Computed values

Task: estimate the DFT (r2SCAN) result for CoMnCsAs2 [P4/mmm, no. 123].
Answer: net magnetic moment 0.00 μB per atom

Q: What does DFT-PBE give for Hf4Y2O11 [P-1, no. 2]?
A: The net magnetic moment is 0.00 μB per atom.

Task: estimate the DFT (r2SCAN) result for MgO4 [I41/a, no. 88] (remark: the magnetic order is undecided).
Answer: net magnetic moment 0.00 μB per atom

Task: estimate the r2SCAN+rVV10 result for Sn2Rb3I9 [P3m1, no. 156].
Answer: net magnetic moment 0.00 μB per atom

Task: estimate the DFT (r2SCAN) result for Be6B2C3 [P-3m1].
Answer: net magnetic moment 0.00 μB per atom

Task: estimate the DFT (r2SCAN) result for CrBr2 [C2/m, no. 12].
Answer: net magnetic moment 0.00 μB per atom

Q: What does DFT (r2SCAN) give for ReRuO4 [P2/c, no. 13]?
A: The net magnetic moment is 0.17 μB per atom.

Task: estimate the r2SCAN+U result for Ru2CoO6 [P-31m, no. 162].
Answer: net magnetic moment 0.33 μB per atom

Task: estimate the r2SCAN+D3 result for CaGa2Se4 [I-4].
Answer: net magnetic moment 0.00 μB per atom

Task: estimate the DFT-PBE result for Mo4LaP12 [Im-3, no. 204].
Answer: net magnetic moment 0.00 μB per atom

Task: estimate the rev-vdW-DF2 result for InBiS3 [Pnma, no. 62].
Answer: net magnetic moment 0.00 μB per atom

Task: estimate the r2SCAN+rVV10 result for TiSnF8 [P2/c].
Answer: net magnetic moment 0.00 μB per atom